DFT results

At the GGA-PBE level, the (11-20) surface of ZnS (space group R3m) (7.7 Å film) shows an average nearest-neighbour interatomic distance of 2.293 Å, an extent of the slab's atomic coordinates along the surface normal of 6.086 Å and a minimum interatomic distance of 2.265 Å.
At the LDA level, a (010)-oriented orthorhombic cadmium antimonide surface (space group Pbca) (8.2 Å film) shows an average nearest-neighbour interatomic distance of 2.758 Å, an extent of the slab's atomic coordinates along the surface normal of 5.925 Å and a minimum interatomic distance of 2.737 Å.
According to r²SCAN, a (110)-oriented tetragonal rhodium dioxide surface (space group P42/mnm) (6.3 Å film) has an average nearest-neighbour interatomic distance of 1.936 Å, an extent of the slab's atomic coordinates along the surface normal of 5.698 Å and a minimum interatomic distance of 1.894 Å.
At the GGA-PBEsol level, a (10-10)-oriented hexagonal PtVSi surface (space group P63/mmc) (7.3 Å film) shows an average nearest-neighbour interatomic distance of 2.363 Å, an extent of the slab's atomic coordinates along the surface normal of 5.931 Å and a minimum interatomic distance of 2.313 Å.
At the GGA-PBEsol level, a (111)-oriented CaF2-type cobalt disilicide surface (9.2 Å film) shows an average nearest-neighbour interatomic distance of 2.287 Å, an extent of the slab's atomic coordinates along the surface normal of 7.592 Å and a minimum interatomic distance of 2.272 Å.
According to GGA-PBEsol, a (010)-oriented orthorhombic TaNb surface (space group Cmmm) (9.3 Å film) has an average nearest-neighbour interatomic distance of 2.751 Å, an extent of the slab's atomic coordinates along the surface normal of 6.767 Å and a minimum interatomic distance of 2.749 Å.
At the PBE+D3(BJ) level, a sheet of Sb2SSeTe (space group Pm) (1 layer) shows an average nearest-neighbour interatomic distance of 2.757 Å, a vertical distance between the top and bottom atoms of 7.326 Å, a unit-cell parameter a of 4.040 Å and a b-axis lattice constant of 6.984 Å.
According to r²SCAN, a (110)-oriented rutile tin dioxide surface (space group P42/mnm) (6.8 Å film) has an average nearest-neighbour interatomic distance of 2.009 Å, an extent of the slab's atomic coordinates along the surface normal of 6.374 Å and a minimum interatomic distance of 1.976 Å.